Simulation summary

LDA predicts that MgPd2In2Sn (R3m, #160) has a mass per unit volume of 7.93 g cm⁻³ and a density of states at the Fermi energy of 0.38 per eV per atom.
r²SCAN gives Ni2Ir2Pt (I4/mmm, #139) a maximum local magnetic moment of 0.72 Bohr magnetons, a magnetisation μ0M of 0.00 T and an absolute spin polarisation at the Fermi level of 0.0 %.
r²SCAN gives ZrCuAl3 (P4/mmm, #123) a volume of 16 A^3/atom.
PET-MAD, on structures that it relaxed and DFT didn't predicts that Mg2NiBeSi2(011) (Pmn21, #31) (remark: on the first side of (011), nearest to Ni) has an energy barrier for dissociating gaseous H2 on the surface from a machine learning force field (MLFF), with structures optimised by the same model of 0.40 eV, a MLIP activation barrier Ea for dissociation of adsorbed H2 at MLIP-optimized geometries of 0.48 eV, a H2 dissociation TS energy from a machine-learning potential on structures it optimized of 0.40 eV and a dissociative adsorption energy of H2 with fragments on neighboring sites, relaxed and evaluated with a machine-learned potential of -0.10 eV.
r²SCAN predicts that YCuPb(10-12) (P63mc, #186) (remark: on the Cu side of (10−12), nearest to Cu) has a r2SCAN energy of CH4 fragments coadsorbed on neighboring sites of -1.06 eV.
HSE06 gives Ca2MgAs2 (Cmc21, #36) a calculated band-gap energy of 1.9 eV.
PBE predicts that K2W3P3(10-10) (P-6m2, #187) has a surface energy σ of 0.4 J/m^2.
r2SCAN gives MoS2 doped to 10^19.6 cm⁻³ with niobium and grown at 600 °C with the anion chemical potential a fraction 0 of the way from the anion-poor to the anion-rich limit (remark: in holes, at the solubility limit) a log10 of the maximum achievable doping in cm⁻³ of 19.28.